Calculated properties

r²SCAN predicts that monoclinic Pb7SSe3Te3 (space group Cm) has a unit-cell parameter a of 14.09 Å, a lattice parameter b of 6.335 Å, a lattice parameter c of 9.985 Å, a volumetric mass density of 7.913 g/cc, an average nearest-neighbor distance of 3.039 Å and a β angle of the conventional unit cell of 98.30 degrees.

GGA-PBE gives monoclinic Co-Ni-Al compound CoNiAl (space group Cm) (+1% biaxial strain in the (001) plane) a unit-cell parameter a of 12.48 Å, a lattice parameter b of 2.812 Å, a lattice parameter c of 4.037 Å, a volumetric mass density of 6.802 g/cc, an average nearest-neighbor distance of 2.436 Å and a minimum first-shell distance around Co of 2.417 Å.

GGA-PBEsol gives monoclinic ordered Hf0.25Zr0.5Ti0.25O2 (space group Pm) (+3% biaxial strain in the (001) plane) a unit-cell parameter a of 6.540 Å, a lattice parameter b of 4.061 Å, a lattice parameter c of 9.013 Å, a volumetric mass density of 3.724 g/cc, an average nearest-neighbor distance of 1.941 Å and a minimum first-shell distance around Ti of 1.809 Å.

r²SCAN gives LiInAuSn (space group F-43m) a unit-cell parameter a of 6.890 Å, a volumetric mass density of 8.885 g/cc and an average nearest-neighbor distance of 2.983 Å.